cubic Ba2 Bi1 O6 Sc1 (#225), Sb incorporated on the Bi sublattice, 1 out of 4
functional: HSE06
computed largest gap near EF: 3.628 eV
computed E_LUMO − E_HOMO: 3.628 eV

Ti3Cu4Ge2 (P-62m), (10-10) surface, 15.9 Å film
functional: MACE-MPA-0 (machine-learned potential)
E_surf: 1.85 J m⁻²

monoclinic Cl2 Fr5 I3 (#12)
functional: PBEsol
remark: doubtful
reciprocal of the direction-averaged inverse hole effective mass: 1.504 m0

FeRhNi2 (I4/mmm), (100) surface, 3.6 Å film
functional: PBEsol
average nearest-neighbor distance: 2.402 Å
vertical distance between the film's topmost and bottommost nuclei: 1.745 Å
closest atom–atom distance: 2.375 Å

cubic Al1 Ti2 W1 (#225), (110) face, 6.7 Å thin film
functional: HSE12
computed electronic band gap: 0.00 eV

cubic Ga1 Pu3 (#221), (311) face, 8.0 Å thin film
functional: PBEsol
remark: not the ground state
magnetic moment: 4.30 μB/atom

monoclinic Pb6 Se4 Sn1 Te3 (#8), neutral Se-on-Pb antisite defect (site 4 of 6), 42 atoms per supercell, pure elements as reference
functional: r²SCAN
ΔEf: 2.40 eV

LaAgMoWO8 (I-4)
functional: HSE12s
computed electronic band gap: 4.37 eV

Mg3Pd (P63/mmc), (11-20) surface, 11.5 Å film
functional: r2SCAN+SOC
work function Φ: 3.87 eV

monoclinic Cd2 Mg1 Te6 Zn3 (#8), neutral Cd vacancy (site 1 of 2), 36-atom supercell
functional: r2SCAN+D3(BJ)
remark: doubtful: the moment doesn't fit the electron count, so bands are partly filled on this k-mesh
total magnetic moment per cell: 0.750 μ_B
largest atomic spin magnetic moment: 0.102 μ_B

trigonal As2 O6 Ra1 (#162), (101̄1) face, 7.0 Å thin film
functional: HISS
computed electronic band gap: 5.98 eV

tetragonal Ag2 Cu1 Se4 Sn1 (#82), neutral Cu-on-Sn antisite defect, 32-atom supercell
functional: HISS
mean density of states in a window of roughly ±0.4 eV centred on EF: 0.492 states/eV per atom

orthorhombic Si8 Ti3 W1 (#21)
functional: GAM
mean density of states in a window of roughly ±0.4 eV centred on EF: 0.313 states/eV per atom

SrPbHf2O6 (Amm2), Bi substituting for Hf, 1 in 6
functional: PBEsol
computed largest gap near EF: 2.033 eV
computed E_LUMO − E_HOMO: 0.000 eV

D019 WIr₃ (#194), Ag incorporated on the W sublattice, 1 out of 6
functional: HSE06
mean density of states in a window of roughly ±0.4 eV centred on EF: 0.352 states/eV per atom

orthorhombic Ba1 Sc2 Te4 (#63), Pb incorporated on the Sc sublattice, 1 out of 8
functional: PBEsol
remark: doubtful: it relaxed to a cell whose proportions differ from the given one's by over 8%
substitutional energy: 2.90 eV

HfPdNi (I4mm), (110) surface, 9.3 Å film
functional: r²SCAN
work function Φ: 4.24 eV

trigonal S1 Se4 Te1 Zr3 (#156), neutral Se-on-Te antisite defect, 36-atom supercell
functional: HISS
remark: doubtful: the average over energy may be far from the value at the Fermi level itself, and can even change the other way
mean density of states in a window of roughly ±0.4 eV centred on EF: 0.037 states/eV per atom

Ni2PtF8 (C2/m), (100) surface, 9.2 Å film
functional: HSE06
remark: not the ground state
ionization energy: 8.62 eV

Pt2Cu (I4/mmm), (001) surface, 5.6 Å film
functional: HSE12
remark: doubtful: it includes the strain energy of another functional's geometry
E_surf: 2.03 J m⁻²

monoclinic Au1 Mg6 Pt5 (#10), neutral interstitial N atom, 24 atoms per supercell, pure elements as reference
functional: r2SCAN+rVV10
remark: doubtful: it includes the strain energy of another functional's geometry
ΔEf: 1.31 eV

Ca9Sn3O2 (P-3m1), Ga substituting for Sn (site 2 of 2), 1 in 6
functional: r²SCAN
substitutional energy: 1.52 eV

tetragonal Mn1 Sn4 Te5 (#79)
functional: r²SCAN
largest atomic spin magnetic moment: 4.418 μ_B

monoclinic Ir1 O12 Rh1 Y5 (#5)
functional: optPBE-vdW
remark: doubtful: it includes the strain energy of another functional's geometry
formation energy: -2.87 eV atom⁻¹

rhombohedral Co3 Cu1 (#166), (112̄0) face, 3.7 Å thin film
functional: r2SCAN+rVV10
remark: doubtful
near-EF spin polarization: -65.24 %

tetragonal Ge1 Si1 Sr1 Zn2 (#107), (100) face, 4.3 Å thin film
functional: PBEsol
mean density of states in a window of roughly ±0.2 eV centred on EF: 0.389 states/eV per atom

hexagonal Pd6 Sb2 Sn1 (#189), (101̄0) face, 19.3 Å thin film
functional: PBEsol
E_surf: 1.18 J m⁻²

trigonal Ag1 In1 Ni2 (#164)
functional: r2SCAN+rVV10
mean density of states in a window of roughly ±0.4 eV centred on EF: 0.812 states/eV per atom

CuInSiO4 (Imma), Al substituting for Si, 1 in 6
functional: r2SCAN+D3(BJ)
total magnetic moment per cell: 1 μ_B
largest atomic spin magnetic moment: 0.240 μ_B

tetragonal Au3 Ni1 (#123)
functional: PBEsol
cell volume per atom: 15.3 Å3/atom

orthorhombic Fe5 Ni7 Pt4 (#47), Al incorporated on the Fe sublattice (site 2 of 3), Al doping level: 20%
functional: r²SCAN
lattice constant a: 3.668 Å
b: 3.645 Å
c-axis lattice parameter: 14.85 Å
mean dopant-site bond length (CN = 12): 2.629 Å
volume change per atom: 0.335 %

orthorhombic Ga3 La1 Pt1 (#42)
functional: PBEsol
cell volume per atom: 19.8 Å3/atom